DFT results

tBuNH2 adsorbed on bare Ge(100), with buckled dimers (p(2×2)), molecular adsorbate, areal density 0.78 nm⁻² / r2SCAN+rVV10 (remark: this method missed its lab check) / E_slab+ads − E_slab − E_ads,free -1.55 eV
aluminum at the coincidence interface joining Ru(0001) to β-Si3N4(0001), substituting for Ru 0.9 Å from the interface plane, one solute atom per 1.58 nm², matched at 25:3 surface cells, rotated by 30°, Si3N4 strained by 2.6% and 2.6% / r²SCAN (remark: not checked against measurements; an idealized interface, with no sites tried inside the Si3N4) / impurity segregation energy with respect to the substitutional position in bulk Ru (negative = attractive) -0.68 eV
sublimation of Os3(CO)12, molecular crystal in the P21/c structure, primitive cell of 4 formula units / rev-vdW-DF2 (remark: this method missed its lab check on differences between like compounds) / vibrational zero-point energy of the vapour relative to the solid -5.8 kJ/mol
In-Ga-Zn oxide (amorphous, 3:2:1 metal atomic ratio), In atom (neighbours O at 2.10, 2.15, 2.16, 2.21, 2.24 and 2.28 Å; nearest metal Ga at 2.99 Å; 3.65 Å from the defect) at an O vacancy (charge +1; the missing O was bonded to 1 In, 1 Ga and 1 Zn; nearest metals Zn at 2.1 Å, In at 2.4 Å, Ga at 2.4 Å, Ga at 2.6 Å and Zn at 3.2 Å) / LAK on r2SCAN geometries (remark: not checked against measurements; a learned potential made the glass; the isotropic part lacks core polarization; this form is never the stable one in HSE06) / isotropic hyperfine parameter a for In-115 38.5 MHz / smallest-magnitude eigenvalue of the In-115 hyperfine matrix 37.3 MHz / ¹¹⁵In hyperfine interaction along the principal axis of second-strongest coupling 37.7 MHz / A_max(¹¹⁵In) (hyperfine principal value of largest magnitude) 40.3 MHz
4H-silicon carbide [P63mc, no. 186], interstitial W atom (W_{i}), net spin moment: 1 μB for charge +3, 0 μB for charge +2 / r²SCAN (remark: such values missed their lab check) / lattice relaxation energy in charge state +3, starting from the relaxed structure of charge state +2 0.35 eV / SHR in charge state +3, from the geometry of charge state +2 9.8 / effective phonon frequency ħΩ for charge state +3 in the +3/+2 configuration coordinate diagram 28 meV / lattice relaxation energy in charge state +2, starting from the relaxed structure of charge state +3 0.38 eV / SHR in charge state +2, from the geometry of charge state +3 11 / effective phonon frequency ħΩ for charge state +2 in the +3/+2 configuration coordinate diagram 30 meV
reaction Ir(cod)* → Ir* + cod* on Si-terminated IrSi(011) (axes b < a < c), cod: 1,5-cyclooctadiene / RPBE//rev-vdW-DF2 (remark: this method puts whole depositions too far uphill) / reaction energy for separately adsorbed reactants and products 1.81 eV
β-silicon nitride, antisite N on the Si sublattice (NSi), charge 0, spin 1/2, about C1 symmetry, nucleus: N with 1 N at 1.41 Å and 2 Si at 1.79 to 1.82 Å, 1.41 Å from the atom with the most spin / HSE / net p-electron spin within the atom's projector augmented-wave sphere 0.083 electrons
non-crystalline Ga-Zn oxide of metal composition Ga:Zn = 5:1, Zn atom (neighbours O at 1.93, 1.97, 2.01, 2.18 and 2.37 Å; nearest metal Ga at 2.95 Å; 4.99 Å from the defect) at an O vacancy holding one H (charge 0; as H on metal; the missing O was bonded to 2 Ga and 1 Zn; nearest metals Ga at 1.9 Å, Ga at 2.0 Å, Zn at 2.3 Å, Ga at 3.2 Å and Ga at 3.3 Å) / r²SCAN (remark: a learned potential made the glass; it may ionize in a larger cell; this form is never the stable one in HSE06) / l = 0 component of the spin population in the atom's PAW augmentation sphere 0.006 electrons / α minus β p-electron population in the atom's PAW sphere 0.003 electrons / d spin density integrated over the atom's PAW sphere 0.001 electrons
gallium oxide [R-3c, no. 167], 1/3[2-1-10](01-12) slip, interplanar spacing 1.43 Å at the slip plane / HSE06 on r2SCAN geometries (remark: not checked against measurements; a relaxation didn't converge; the crystal came apart on this path, so it's no barrier to slip) / unstable stacking fault energy γ_usf with relaxation only normal to the slip plane 3479 mJ/m²
clean (100) face of silicon with p(2×2)-ordered buckled dimers, band of the symmetric N-C stretch of CH3 bonded to N (mixed with the rock of CH3 bonded to N; Si-N stretch of N bonded to two C and Si; one mode per cell) at the reacting site after the step SiMe3(NMe2) → SiMe3* + NMe2*, 1.2 nm² supercell / GGA-PBEsol (remark: not checked against measurements; the product may have lower forms; rough, from few k-points) / absolute IR intensity A per cell (E ∥ surface, both directions summed) 120 km/mol
nitrogen substituting for oxygen in amorphous InGaZnO4 generated with a cooling rate of 3 K/ps, where the host O had one 1.98 Å bond to Zn and three bonds to In of 2.15, 2.17 and 2.19 Å / r²SCAN (remark: a learned potential made the glass; not checked against measurements, and a related check on crystals missed; one site in one model) / O vacancy filling energy relative to ½N2 (q = 0 empty, q = -1 filled, EF at the CBM, negative if exothermic) 0.36 eV / O vacancy filling energy relative to ½N2 (q = +2 empty, q = -1 filled, EF at the CBM, negative if exothermic) 1.44 eV
clean ruthenium (0001) surface, reaction [C6H17N2Si]* + MoO2Cl2 → Cl* + [C6H17N2Si]MoO2Cl* at a full inhibitor layer of bis(dimethylamino)dimethylsilane (bound by SiMe2(NMe2)2 → SiC6H17N2* + ½ H2; 1.9 per nm²), 1.57 nm² surface unit cell / optB88-vdW//r2SCAN+rVV10 (remark: not checked against measurements; from a constrained structure, not a true saddle) / ΔETS (vs. separated reactants) 0.07 eV
nickel monoaluminide [Pm-3m, no. 221], vacancy-mediated Ti diffusion, substituting for Al, as a complex with a vacant Al site / optB86b-vdW on r2SCAN geometries (remark: not checked against measurements) / solute–vacancy binding energy (positive = attractive) 0.15 eV
A15 GaNb3, r2SCAN-relaxed structure / r2SCAN + Boltzmann transport with a constant relaxation time (remark: this method missed its lab check on Hall coefficients for a constant mean free path; the lattice has imaginary phonons at 295 K in one or more functionals; the mean Hall coefficient's sign depends on the scattering that is assumed) / weak-field ordinary Hall coefficient at 295 K 0.733 ×10⁻¹⁰ m³/C
gas-phase ion-pair formation e⁻ + TaO(OMe)2 → TaO(OMe)⁺ + OCH3⁻ + e⁻ / PBE0-D3(BJ)//ωB97X-D3(BJ) (remark: not checked against measurements) / reaction threshold energy from thermochemistry at 0 K 10.72 eV
c-indium oxide, Fe substituting for In (FeIn), In site with O coordination number 6 and average bond distance 2.19 Å, supercell moment 4 μB for charge +1, 5 μB for charge 0 / r²SCAN (remark: such barriers missed their lab check, and real ones can be far lower) / classical activation energy for electron capture at charge +1, from the CC diagram 0.00 eV